Simulation summary

[r²SCAN] strontium thulium fluoride (SrTmF5) in C2/c: G = 39 GPa, modulus of elasticity in tension = 102 GPa
[r²SCAN] intermetallic Tc3Ni in P63/mmc: G = 163 GPa, modulus of elasticity in tension = 415 GPa
[r²SCAN] intermetallic La2Ru in Pnma: G = 18 GPa, modulus of elasticity in tension = 47 GPa
[r²SCAN] samarium selenite in P-1: G = 26 GPa, modulus of elasticity in tension = 65 GPa
[r²SCAN] intermetallic BaPt3Ga2 in P6/mmm: G = 57 GPa, modulus of elasticity in tension = 149 GPa
[r²SCAN] Al8Sb7N in F-43m: G = 27 GPa, modulus of elasticity in tension = 70 GPa
[r²SCAN] intermetallic Ta24W7Ga in Fm-3m: G = 68 GPa, modulus of elasticity in tension = 185 GPa
[r²SCAN] Rh2Ge3 in P63/mmc: G = 50 GPa, modulus of elasticity in tension = 134 GPa
[r2SCAN+rVV10] K2Ag2SnSe4 in P2/c: G = 11 GPa, modulus of elasticity in tension = 30 GPa
[r²SCAN] thorium manganese germanide (ThMn2Ge2) in I4/mmm: G = 64 GPa, modulus of elasticity in tension = 158 GPa
[r2SCAN+rVV10] lithium tantalum niobium oxide (Li4TaNb3O12) in R3: G = 76 GPa, modulus of elasticity in tension = 190 GPa
[r²SCAN] titanium oxide (Ti5O8) in P1: G = 91 GPa, modulus of elasticity in tension = 239 GPa
[r²SCAN] scandium tin oxide (Sc3SnO) in P4/mbm: G = 51 GPa, modulus of elasticity in tension = 132 GPa
[r²SCAN] intermetallic CaScPt2 in P4/mmm: G = 39 GPa, modulus of elasticity in tension = 105 GPa
[r²SCAN] nickel zinc silicide (Ni27ZnSi26) in Pm-3m: G = 30 GPa, modulus of elasticity in tension = 87 GPa
[r²SCAN] Nb4W5 in I4/mmm: G = 89 GPa, modulus of elasticity in tension = 238 GPa
[r²SCAN] intermetallic CaRh in Cmcm: G = 26 GPa, modulus of elasticity in tension = 69 GPa
[r2SCAN+rVV10] intermetallic ScTaRu2 in Fm-3m: G = 115 GPa, modulus of elasticity in tension = 294 GPa
[r2SCAN+rVV10] mercurous azide in P21/c: G = 11 GPa, modulus of elasticity in tension = 30 GPa
[r²SCAN] BaSnSi3O9 in P-6c2: G = 55 GPa, modulus of elasticity in tension = 143 GPa
[r²SCAN] magnesium titanium osmium oxide (Mg4Ti5OsO16) in P1: G = 64 GPa, modulus of elasticity in tension = 167 GPa
[r2SCAN+U] Cr2Te4O11 in P21/c: G = 36 GPa, modulus of elasticity in tension = 89 GPa
[r²SCAN] intermetallic Er6InGa2 in Immm: G = 42 GPa, modulus of elasticity in tension = 101 GPa
[r²SCAN] magnesium hafnium oxide (MgHf2O5) in Cmcm: G = 69 GPa, modulus of elasticity in tension = 181 GPa
[r²SCAN] barium ruthenium oxide (Ba2Ru7O18) in P-1: G = 71 GPa, modulus of elasticity in tension = 180 GPa
[r2SCAN+rVV10] magnesium palladium fluoride (MgPdF6) in R-3: G = 35 GPa, modulus of elasticity in tension = 84 GPa
[r²SCAN] intermetallic Fe5Ir3 in Cmmm: G = 114 GPa, modulus of elasticity in tension = 295 GPa
[r2SCAN+rVV10] Sn6GeO8 in F-43m: G = 20 GPa, modulus of elasticity in tension = 51 GPa
[r²SCAN] intermetallic SmCoGa4 in Cmcm: G = 55 GPa, modulus of elasticity in tension = 139 GPa
[r²SCAN] intermetallic KPd2Hg3 in Cmcm: G = 15 GPa, modulus of elasticity in tension = 41 GPa
[r²SCAN] intermetallic Zr5ZnSn3 in P63/mcm: G = 74 GPa, modulus of elasticity in tension = 183 GPa
[GGA-PBEsol] lanthanum magnesium nitride (La3MgN) in Pm-3m: G = 36 GPa, modulus of elasticity in tension = 90 GPa